{"formula": "clean Ru(0001) surface", "case": "surface Ru atom (bonded to 9 Ru, and to Si of the adsorbate; 0.1 Å above the adsorbate-free surface's top heavy atom; one of 2 alike) beside the adsorbed product of the step SiMe3* → SiMe2* + Me* (earlier: SiMe3(NMe2) dissociates at its bond to NMe2), θ = 0.99 nm⁻²", "xc": "r2SCAN ΔSCF on r2SCAN+rVV10 geometries", "remark": "its lab check passed, but had no case like this; the product may have lower forms", "core-level Ru 3d5/2 binding energy (from the Fermi level, calibrated to one measured line) [eV]": 279.55, "core-level Ru 3d5/2 binding-energy shift (relative to the substrate's own line) [eV]": -0.44, "initial-state part of the Ru 3d5/2 shift (relative to the substrate's own line) [eV]": -0.41, "final-state (screening) part of the Ru 3d5/2 shift (relative to the substrate's own line) [eV]": -0.03}
{"formula": "a-In-Zn-O (cation ratio In:Zn = 1:3)", "case": "in the absence of defects", "xc": "HSE06 ΔSCF on r2SCAN geometries", "remark": "such values missed their lab check; a learned potential made the glass", "change in the mean binding-energy difference O 1s less In 3d (relative to crystalline In2O3, mean over 4 quenched samples) [eV]": -0.02, "change in the mean binding-energy difference O 1s less In 3d (relative to crystalline In2O3, lowest of 4 quenched samples) [eV]": -0.04, "change in the mean binding-energy difference O 1s less In 3d (relative to crystalline In2O3, highest of 4 quenched samples) [eV]": 0.01, "scatter (1σ) of the change in the mean binding-energy difference O 1s less In 3d (over 4 quenched samples) [eV]": 0.02, "change in the mean binding-energy difference O 1s less Zn 2p (relative to crystalline ZnO, mean over 4 quenched samples) [eV]": -0.47, "change in the mean binding-energy difference O 1s less Zn 2p (relative to crystalline ZnO, lowest of 4 quenched samples) [eV]": -0.55}
{"formula": "clean Si0.5Ge0.5(001)-2×1", "case": "band of the Si-H stretch of SiH bonded to two Ge and Si (one mode per cell) at the reacting site after the step GeH4(g) → GeH3* + H* (at the two atoms of one dimer (bare Si and bare Si)), cell covering 2.5 square nanometres", "xc": "r2SCAN+rVV10", "remark": "not checked against measurements; this method's intensities are noisy on Si and Ge, and weak ones by twofold or more; the product may have lower forms", "infrared intensity (per cell, field normal to the surface) [km/mol]": 13}
{"formula": "Si(111) capped by a monolayer of Cl, one on each topmost Si", "case": "etch step F(g) → F (on its neighbour Si), with the surface's Si-Si parted (the first reaction of F• near the Si-Si back bond of (*Si)2SiCl2; once the site has reacted with 1 Cl2), simulation cell with a 1.15 nm² cross-section parallel to the surface", "xc": "RPBE//r2SCAN+rVV10", "remark": "r2SCAN+rVV10 missed its lab check on barriers; a barrierless path may exist; an adsorbed atom starts beneath the surface; another bond may react more easily; includes the strain of a crowded layer; its electronic state is in doubt; semilocal DFT tends to lower or remove radicals' barriers; the etchant has already bound at the start; the saddle may be that of another motion", "activation barrier (from the start of the path) [eV]": 0.43, "transition-state energy (relative to the separated reactants) [eV]": -2.03}
{"formula": "gas-phase dissociative electron attachment e⁻ + AlH2(nPr) → AlH2 + nPr⁻", "xc": "PBE0-D3(BJ)//ωB97X-D3(BJ)", "remark": "not checked against measurements", "thermochemical threshold energy at 0 K [eV]": 3.29}
{"formula": "gas-phase reaction Hf(CH3O)(MeCp)2(CH3) + cyclo[NHSiH2NHSiH2] → Hf(NHSiH2NHSiH2OCH3)(MeCp)2(CH3)", "case": "second reactant: a molecular model of a silazane ring of two Si; surface modeled: silicon nitride", "xc": "PW6B95-D3(BJ)//ωB97X-D3(BJ)", "remark": "not checked against measurements; a structure keeps a stray imaginary mode", "transition-state enthalpy at 298 K (relative to the separated reactants, singlet path, step 2 of 2) [kJ/mol]": -69.2}
{"formula": "zero-bias MIM junction of FE Hf0.5Zr0.5O2(001) (Pca2_1) with Mo(110) on both sides", "case": "single-domain ordered alloy 8 cation planes thick, atomically sharp interfaces, body-centered cubic molybdenum strained to the film, top contact with lanthanum replacing every outermost cation and 1/2 oxygen removed per replaced cation, polarization measured from cubic fluorite and directed away from that contact", "xc": "PBEsol on r2SCAN+rVV10 geometries", "remark": "not checked against measurements", "out-of-plane electric field in the film (negative if it opposes the polarization) [MV/cm]": -4.4}
{"formula": "clean C54-TiSi2(001) slab", "case": "surface Si atom (bonded to Si and 4 Ti, and to Si of the adsorbate; 0.2 Å above the adsorbate-free surface's top heavy atom) beside reacted SiMe3Cl (split into C3H9Si (on Si and Ti) and Cl (on Ti)), θ = 0.64 nm⁻²", "xc": "r2SCAN ΔSCF on r2SCAN+rVV10 geometries", "remark": "its lab check passed, but had no case like this; the thin slab distorts; the surface is metastable, as it has a lower form; other products may be lower", "core-level Si 2p3/2 binding energy (from the Fermi level, calibrated to one measured line) [eV]": 99.14, "core-level Si 2p3/2 binding-energy shift (relative to the substrate's own line) [eV]": 0.16, "initial-state part of the Si 2p3/2 shift (relative to the substrate's own line) [eV]": 0.21, "final-state (screening) part of the Si 2p3/2 shift (relative to the substrate's own line) [eV]": -0.05}
{"formula": "an extra H atom in amorphous W2N", "case": "mean over cells, most stable site half filled in equilibrium with ideal H2 gas", "xc": "RPBE on rescaled r2SCAN geometries", "remark": "not checked against measurements; the glass itself settled at a site, which makes this unsure; a learned potential made the glass", "log10 of the gas pressure in bar (25 °C)": 3.6, "log10 of the gas pressure in bar (100 °C)": 4.2, "log10 of the gas pressure in bar (400 °C)": 5.5}
{"formula": "Al(CH2CHCH2)(C2H5)* → Al(C2H5)* + CH2CHCH2* on Al/Ir-terminated IrAl(110)", "xc": "rev-vdW-DF2", "remark": "this method missed its lab check", "activation barrier from the adsorbed reactant [eV]": 0.27}
{"formula": "the gas-phase ion-pair formation e⁻ + As(OMe)3 → As(OMe)2⁺ + OCH3⁻ + e⁻", "xc": "B2GP-PLYP-D3(BJ)//ωB97X-D3(BJ)", "remark": "not checked against measurements", "thermochemical threshold energy at 0 K [eV]": 8.67}
{"formula": "atom of oxygen bound to the silicon-terminated (111) face of CoSi2 already covered with 5.4 SiCl units per square nanometer", "case": "1.12 nm² of surface per periodic cell", "xc": "RPBE//rev-vdW-DF2", "remark": "the same calculation in rev-vdW-DF2 missed its lab check on clean surfaces", "formation energy (against H2O(g) and H2(g)) [eV]": 0.26, "change in adsorption energy from the clean surface (positive if weaker) [eV]": 0.08}
{"formula": "solid Zn4(C4H10NO)3(OMe)(Me)4 (C4H10NO has SMILES CCN([O-])CC)", "case": "molecular crystal, space group R3, 1 formula unit per primitive cell", "xc": "rev-vdW-DF2", "remark": "this method missed its lab check on differences between like compounds; melting and decomposition are ignored; this method overstates metal-organics' vapor pressures, on average over tenfold; this functional's sublimation energies depend on the pseudopotentials", "log10 of the vapor pressure in Pa (25 °C)": -6.5, "log10 of the vapor pressure in Pa (150 °C)": 0.7, "log10 of the vapor pressure in Pa (200 °C)": 2.5, "log10 of the vapor pressure in Pa (250 °C)": 3.9, "sublimation temperature at a vapor pressure of 1 Torr [K]": 462}
{"formula": "gas-phase dissociation Ni(NMe2) → Ni + NMe2", "xc": "r2SCAN-D4//ωB97X-D3(BJ)", "remark": "not checked against measurements; the double hybrid and the other functionals disagree; an electronic state is unsure", "bond dissociation energy at 0 K [eV]": 2.35}
{"formula": "gaseous ReMe", "case": "name: methylrhenium", "xc": "ωB97M-V without VV10//ωB97X-D3(BJ)", "dipole moment [D]": 0.37}
{"formula": "a Si dangling bond (backed by three N) near the interface of Si3N4 on the polar faces of GaN", "case": "1.0 Å into the amorphous Si3N4 from interface 2, the N face, (000-1), of GaN against Si3N4, total charge 0, reaction: Si-H + H′2 → Si-H′ + HH′", "xc": "HSE06 + transition-state theory with a kT/h prefactor", "remark": "one path at one site in one model; not checked against measurements", "log10 of the zero-point-corrected forward rate per second (at 125 °C)": -9.3, "log10 of the zero-point-corrected forward rate per second (at 400 °C)": 0.0, "log10 of the zero-point-corrected reverse rate per second (at 125 °C)": -18.2, "log10 of the zero-point-corrected reverse rate per second (at 400 °C)": -5.3}
{"formula": "CCC* → C2* + C* on Si-terminated tetragonal WSi2(112)", "xc": "optB88-vdW//rev-vdW-DF2", "remark": "the same calculation in rev-vdW-DF2 missed its lab check; the surface itself rearranges", "activation barrier from the adsorbed reactant [eV]": 1.94}
{"formula": "the gas-phase dissociative electron attachment e⁻ + InMe(nPr) → InMe + nPr⁻", "xc": "CCSD(T)//ωB97X-D3(BJ)", "remark": "not checked against measurements", "thermochemical threshold energy at 0 K [eV]": 0.92}
{"formula": "gaseous [Sn(NEt2)2]2", "xc": "PBE0-D3(BJ)", "shortest Sn-N distance (centre to ligand) [Å]": 2.063, "longest Sn-N distance (centre to ligand) [Å]": 2.298, "intrinsic atomic orbital charge on the central Sn [e]": 0.67, "Bader charge on the central Sn [e]": 1.15, "distance between the two central atoms [Å]": 3.406}
{"formula": "Ge in place of one Ta atom 4.2 Å below the Si-terminated TaSi2(10-12) surface", "xc": "r2SCAN+rVV10 on rescaled rev-vdW-DF2 geometries", "remark": "the same calculation in rev-vdW-DF2 missed its lab check on pure metals", "substitution energy (Ge taken from solid Ge, Ta returned to solid Ta) [eV]": 4.80}
{"formula": "gaseous RhOF2", "case": "name: difluorooxorhodium", "xc": "PBE0-D3(BJ)//ωB97X-D3(BJ)", "remark": "not checked against measurements", "vertical ionization energy [eV]": 11.48, "vertical electron affinity [eV]": 2.40, "adiabatic electron affinity [eV]": 3.10}
{"formula": "graphite (0001)", "case": "one impact of a neutral 14 eV Ar atom, impact at 60° to the surface normal on a slab at 0 K, incoming line at perpendicular distances of 1.80 and 0.95 Å from two uppermost C atoms, depth positive below the highest host atom and negative above", "xc": "r2SCAN molecular dynamics", "remark": "one trajectory, not a mean", "kinetic energy of the slab (at 167.5 fs) [eV]": 2.33}
{"formula": "InGaZnO4 (amorphous, low density, 5.53 g/cm³)", "case": "Zn atom (neighbours O at 1.85, 1.97 and 2.02 Å; nearest metal Zn at 2.97 Å; 4.24 Å from the defect) at an O vacancy holding one H (charge 0; as H on metal; the missing O was bonded to 1 In and 2 Ga; nearest metals Ga at 1.7 Å, In at 2.3 Å, Ga at 2.5 Å, Ga at 3.5 Å and Zn at 3.6 Å)", "xc": "LAK on r2SCAN geometries", "remark": "a learned potential made the glass; it may ionize in a larger cell; this form is never the stable one in HSE06", "net s spin on the atom (in its PAW sphere) [electrons]": 0.025, "net p spin on the atom (in its PAW sphere) [electrons]": 0.032, "net d spin on the atom (in its PAW sphere) [electrons]": 0.013}
{"formula": "HfCl3* → HfCl2* + Cl* on Hf/N-terminated HfN(100)", "xc": "rev-vdW-DF2", "remark": "this method missed its lab check; the program warned about an electronic state", "activation barrier from the adsorbed reactant [eV]": 0.38}
{"formula": "α-quartz SiO2(10-10) with 7.6 vicinal silanols per nm²", "case": "etch step (*O)3Si(OH) + HF(g) + HF(g) → (*O)3SiF + HF(g) + H2O(g) (HF replacing OH, with a second HF as the proton's relay), computational cell spanning 1.31 nm² in the surface plane", "xc": "transition-state theory on rev-vdW-DF2//r2SCAN+rVV10", "remark": "r2SCAN+rVV10 missed its lab check on barriers; the products lie above the transition state", "log10 of the rate constant of crossing the barrier in s⁻¹ (from the adsorbed state, 25 °C)": -6.0, "log10 of the rate constant of crossing the barrier in s⁻¹ (from the adsorbed state, 250 °C)": 1.7, "log10 of the rate constant of crossing the barrier in s⁻¹ (from the adsorbed state, 600 °C)": 5.8}
{"formula": "gaseous SiF4(PH3)", "xc": "PBE0-D3(BJ)", "dipole moment [D]": 1.25, "HOMO energy [eV]": -8.09, "theoretical HOMO-LUMO gap [eV]": 7.62, "zero-point energy [kJ/mol]": 98.1, "standard entropy at 298 K [J/(mol K)]": 402, "harmonic wavenumber of the strongest infrared band [cm-1]": 1026}
{"formula": "clean W(110) surface", "case": "reaction HfCp(NMe2)3 → C11H22HfN3* + H* (by C-H scission; HfCp(NMe2)3 = (cyclopentadienyl)tris(dimethylamido)hafnium) at a full inhibitor layer of CF3COOH (bound by CF3COOH → C2OF3* + O* + ½ H2; 3.4 per nm²), 1.48 nm² periodic slab, gas held at 10 Pa", "xc": "transition-state theory on r2SCAN+rVV10", "remark": "not checked against measurements; with estimated vibrations", "log10 of the reaction probability per collision (250 °C)": 0.0}
{"formula": "gas-phase reaction CoCl2(OH2) → CoCl2 + H2O", "xc": "a collision-limit estimate on CCSD(T)//PBE0-D3(BJ)", "remark": "not checked against measurements", "log10 of an upper bound on the high-pressure rate constant in s⁻¹ (200 °C)": 8.2, "log10 of an upper bound on the high-pressure rate constant in s⁻¹ (300 °C)": 9.5, "log10 of an upper bound on the high-pressure rate constant in s⁻¹ (400 °C)": 10.4}
{"formula": "the 180° domain wall on (010) in polar orthorhombic (Pca21) HfO2", "case": "with the tetragonal pattern reversed and the polar layers in register, which is locally Pbca, at -3% biaxial strain across the polar axis", "xc": "HSE06 on r2SCAN+rVV10 geometries", "remark": "not checked against measurements", "theoretical band gap (of a single domain, on the supercell's k-mesh) [eV]": 6.05, "theoretical band gap (with the walls, on the supercell's k-mesh) [eV]": 6.00, "valence band edge relative to a single domain's [eV]": -0.02, "conduction band edge relative to a single domain's [eV]": -0.07}
{"formula": "wurtzite-phase AlN(0001) layer between two aluminum (110) contacts held at the same potential", "case": "t_FE = 8 cation layers, Al (fcc) strained to the FE, abrupt interfaces, single domain, P pointing toward higher layer numbers", "xc": "r2SCAN+rVV10", "remark": "not checked against measurements", "density of states at the Fermi level in cation plane 7 [per eV per cation]": 0.0058, "density of states at the Fermi level in cation plane 8 [per eV per cation]": 0.051}
{"formula": "layered hexagonal (held flat) GaN with Sc on 50% of the cation sites", "case": "clamped to the wurtzite phase's (0001) plane at +3% biaxial strain, one quasi-random Ga24Sc24N48 cell", "xc": "DFT (LDA)", "remark": "not checked against measurements", "energy relative to the wurtzite film [meV per formula unit]": 41.8}
{"formula": "gas-phase dissociative electron attachment e⁻ + HfEt(NMe2)2 → Hf(NMe2)2 + C2H5⁻", "xc": "ωB97M-V//ωB97X-D3(BJ)", "remark": "not checked against measurements", "thermochemical threshold energy at 0 K [eV]": 2.89}